Simulation summary

Compound & Space group & Case & Theory & Remark & Result \\
\hline
CrN2(0001) slab & P6_3/mmc, no. 194 & terminated by N over Cr, from the bulk band edges & hybrid DFT (HSE06) & - & ionization potential 7.17 eV \\
alpha-quartz SiO2 & P3_221, no. 154 & vacancy on the silicon sublattice adjacent to a fluorine-on-oxygen substitution & hybrid DFT (HSE06) & - & total magnetic moment in charge state +1 0 μ_B; total magnetic moment in charge state 0 1 μ_B; total magnetic moment in charge state -1 0 μ_B; total magnetic moment in charge state -2 1 μ_B \\
CuNi2Ba2 & R-3m, no. 166 & - & r²SCAN+rVV10 & - & energy per unit area required to peel a layer from the bulk 38.7 meV/Å²; exfoliation energy E_exf 118 meV atom⁻¹; exfoliation energy E_exf referenced to a more stable stacking sequence 40.6 meV/Å²; Fermi-level DOS of the isolated layer 0.63 per eV per atom; work function of the layer 2.77 eV \\
ZnO & - & Sb migration by the interstitial mechanism, wurtzite, charge +3 & RPA+ on HSE06's orbitals & In r2SCAN a form with the displaced host atom further from the guest, or the host further rearranged, lies up to 0.3 eV below the lowest compact form; this method missed its lab check & (0 0 1) in-plane migration barrier 1.05 eV \\
zircon-type HfSiO4 & - & interstitial nickel diffusion, q = 0 & hybrid DFT (HSE06) & this method missed its lab check & migration energy barrier in the [0 0 1] direction 0.16 eV \\
orthorhombic MgGeN2 & Pna21 & Li on Mg's site, in the growth that favours it most & r²SCAN with HSE06 band edges & further charges may be stable & formation energy at the VBM for charge state 0 2.53 eV; formation energy at the VBM for charge state -1 3.56 eV \\
Zn2HgMgSe4 & I-42m, no. 121 & hydrogen interstitial & r²SCAN+rVV10 with HSE06 band edges & - & (−/+) transition level above the valence band 1.61 eV; (−/+) transition level below the conduction band 0.36 eV \\
In2Te2Se & Cc & Te on Se's site, in the growth that favours it most & r²SCAN+rVV10 with HSE06 band edges & - & formation energy at the VBM for charge state +2 0.96 eV; formation energy at the VBM for charge state +1 0.08 eV; formation energy at the VBM for charge state 0 -0.01 eV \\
PtCe(001) slab & Cmcm, no. 63 & terminated by PtCe over PtCe & DFT (r2SCAN) & - & surface energy 1.18 J/m2 \\
Al3Ni2Nd & P6/mmm, no. 191 & neutral vacancy on the neodymium sublattice, Nd-rich conditions & DFT (r2SCAN) & - & defect formation energy 4.78 eV \\
stillwellite-type LaGeBO5 & P3_1, no. 144 & fluorine-on-oxygen substitution, 3a (0.55, 0.39, 0.66) & hybrid DFT (HSE06) & - & (−/+) transition level above the valence band 3.43 eV; (−/+) transition level below the conduction band 2.67 eV \\
BaPt2Sb2 & C2/m & (110) surface, ending in Sb over BaPtSb & DFT (r2SCAN) & - & workfunction 3.78 eV \\
Ga2Cu2Se3S(11-1) slab & C2, no. 5 & terminated by GaSe2 over Cu, from the bulk band edges & hybrid DFT (HSE06) & - & ionization potential 5.72 eV \\
InSiTe3 & P-31m, no. 162 & vacancy on the silicon sublattice & r²SCAN+rVV10 with HSE06 band edges & further charges may be stable & zero-phonon energy for hole capture at a centre of charge -2 0.48 eV; Franck-Condon shift dFC for capture of a hole by a center of charge -2 0.07 eV; peak emission energy Eem for hole capture at charge -2 (if radiative) 0.42 eV; emission linewidth at 300 K for hole capture by the -2 charge state 0.14 eV \\
rhombohedral BiI3 & - & bismuth interstitial, atomic chemical potentials pinned by the products of host decomposition & r²SCAN+rVV10 with HSE06 band edges & further charges may be stable & formation energy at the VBM for charge state +3 -3.81 eV; formation energy at the VBM for charge state +2 -1.88 eV; formation energy at the VBM for charge state +1 0.07 eV; formation energy at the VBM for charge state 0 1.88 eV; formation energy at the VBM for charge state -1 3.41 eV \\
In3ZnPd2La3(11-21) slab & P-62m, no. 189 & terminated by half a plane of ZnIn over 2 Pd and, on the other side, terminated by half a plane of ZnIn over La & DFT (r2SCAN) & - & averaged surface energy E_surf 1.00 J/m2; tensile surface stress averaged over both faces and all in-plane directions 0.9 N/m \\